Crystal  Case  Method  Remark  Result
clean TiN(100)  reaction [C4H6O2]H* + RuO4 → [C4H6O2]ORuO2(OH)* at a full inhibitor layer of butanoic acid (bound by nPrCOOH → C4H7O2* + ½ H2; 5.6 per nm²), cell footprint 1.78 nm²  optB88-vdW//r2SCAN+rVV10  not checked against measurements; an unconfirmed saddle  transition-state energy (relative to the separated reactants) 0.27 eV
clean Mo(110)  reaction MoO2Cl2 → MoO2Cl* + Cl* at a full inhibitor layer of hexanethiol (bound by HexSH → C6H13S* + ½ H2; 5.9 per nm²), less one molecule per cell,, 1.54 nm² periodic slab, gas held at 10 Pa  transition-state theory on r2SCAN+rVV10  not checked against measurements; from a constrained structure, not a true saddle; the adsorbed precursor is ionized, so this holds only at about one per cell; the inhibitors move aside, over an unknown barrier; the rate leaves out the wait in a deeper state, so may be far too fast; the reference layer relaxed to a lower form; the top may be a constrained point on the way into the layer; with estimated vibrations  log10 of the prefactor of the reaction from the adsorbed state in s⁻¹ (400 °C) 12.2; log10 of the rate constant of the reaction from the adsorbed state in s⁻¹ (400 °C) 6.5
Ru(0001), with a full layer of H in fcc hollows  bis(cyclopentadienyl)ruthenium adsorbed, 1.01 nm² cell  transition-state theory on rev-vdW-DF2//r2SCAN+rVV10  not checked against measurements; another reaction may be faster  Arrhenius activation energy of molecular desorption (250 °C) 0.41 eV; log10 of the rate constant of molecular desorption in s⁻¹ (150 °C) 11.0; log10 of the rate constant of molecular desorption in s⁻¹ (250 °C) 12.0; log10 of the rate constant of molecular desorption in s⁻¹ (350 °C) 12.6; log10 of the rate constant of molecular desorption in s⁻¹ (450 °C) 13.0
clean Cu(100)  reaction Ru(tmm)(CO)3 → Ru(tmm)(CO)2* + CO* (Ru(tmm)(CO)3 = tricarbonyl(trimethylenemethane)ruthenium) at a full inhibitor layer of butanethiol (bound by BuSH → C4H9S* + ½ H2; 5.9 per nm²), 1.01 nm² periodic slab, gas held at 10 Pa  transition-state theory on rev-vdW-DF2//r2SCAN+rVV10  not checked against measurements; a higher saddle may lie on the way; a product has no bond to the surface, and might desorb; a surface atom is drawn up, over an unknown barrier; an unconfirmed saddle; with estimated vibrations  log10 of the reverse rate constant in s⁻¹ (250 °C) 7.4
amorphous HfO2 with 6.7 OH per 100 Å² of surface  reaction [C3H7O]* + Hf(NMe2)4 → NMe2* + [C3H7O]Hf(NMe2)3 (Hf(NMe2)4 = tetrakis(dimethylamido)hafnium) at a full inhibitor layer of isopropanol (bound by iPrOH + OH* → C3H7O* + H2O; 5.0 per nm²), less one molecule per cell,, 1.19 nm² periodic slab, gas held at 10 Pa  transition-state theory on optB88-vdW//r2SCAN+rVV10  not checked against measurements; an unconfirmed saddle; one patch of a glass that a learned potential made; with estimated vibrations  log10 of the net rate per site in s⁻¹, ignoring competing reactions (150 °C) -33.9; log10 of the net rate per site in s⁻¹, ignoring competing reactions (250 °C) -28.9; log10 of the net rate per site in s⁻¹, ignoring competing reactions (350 °C) -25.5
wurtzite-type CoO(0001) surface with a bridging OH coverage of 5.7 nm⁻² (model of the native oxide of Co)  MoO2Cl2 adsorbed on a full inhibitor layer of acetylacetone (enol) (bound by Hacac + OH* → C5H7O2* + H2O; 2.8 per nm²), cell footprint 1.40 nm²  optB88-vdW//r2SCAN+rVV10  not checked against measurements; includes a rearrangement of the surface; this method nearly closes the oxide's gap  molecular adsorption energy (negative if bound) -2.54 eV
methylated amorphous SiO2 (a model of SiOCH), with 2.8 Si-CH3 and 1.4 OH per nm², carrying the product of O-H* + CoCp(CO)2 → O-Co(CO)2* + CpH  H2 adsorbed, cell footprint 1.45 nm²  optB88-vdW//r2SCAN+rVV10  not checked against measurements; a structure isn't fully relaxed; one patch of a glass that a learned potential made; the slab may have a lower form  molecular adsorption energy (negative if bound) -0.12 eV
clean W(110)  reaction Hf(NMe2)4 → C8H23HfN4* + H* (by C-H scission; Hf(NMe2)4 = tetrakis(dimethylamido)hafnium) at a full inhibitor layer of 1-hexene (bound by BuCHCH2 → C6H11* + ½ H2; 3.4 per nm²), cell footprint 1.48 nm²  rev-vdW-DF2//r2SCAN+rVV10  not checked against measurements; the inhibitors move aside, over an unknown barrier  transition-state energy (relative to the separated reactants) 0.91 eV; activation barrier (from the adsorbed state) 1.69 eV; shift of the transition-state energy by the inhibitor (inhibited less uninhibited surface, each at its best site) 3.95 eV; reaction energy (from the separated reactants to the adsorbed products) 0.11 eV
amorphous TiO2 with 4.1 OH per nm², carrying the product of O-H* + Ru(acac)3 → O-Ru(acac)2* + Hacac  H2 adsorbed, cell footprint 1.46 nm²  r2SCAN+rVV10  one patch of a glass that a learned potential made; the precursor's own reaction is doubtful  shortest distance from the molecule's H to the surface's Ti 2.60 Å; net Bader charge of the adsorbed molecule 0.01 e
clean NiAl(110)  reaction Ru(tmm)(CO)3 → Ru(tmm)(CO)2* + CO* (Ru(tmm)(CO)3 = tricarbonyl(trimethylenemethane)ruthenium), cell footprint 0.92 nm²  optB88-vdW//r2SCAN+rVV10  not checked against measurements  reaction energy (from the separated reactants to the adsorbed products, with the surface annealed) -1.62 eV